First-principles data

Within rVV10, NiGe2 (nickel germanide) [Cmce, No. 64] ((001)-plane biaxial strain: +2%, cell clamped out of plane) is found to have a computed VBM–CBM gap of 0.00 eV.
Within HSE, a free-standing 2D crystal of MoS2 (molybdenum sulfide) (uniaxial strain of +1.5% parallel to the shortest primitive vector) is found to have a computed VBM–CBM gap of 2.23 eV.